Computed values

[r2SCAN+rVV10] P_Si at the coincidence interface of Pnma NiSi(010) with a graphene bilayer, lowest-energy site, 1.13 nm² per solute atom, 4:21 surface-cell supercell match, 12.6° in-plane twist, strain of 2.4% and 1% applied to graphene (remark: an idealized interface, with no sites tried inside the graphene): nearest Ni neighbour distance from the P solute = 2.17 Å, nearest Si neighbour distance from the P solute = 2.53 Å, Bader charge of solute P = -0.37 e, volume of the Voronoi polyhedron around the P solute = 19.0 Å³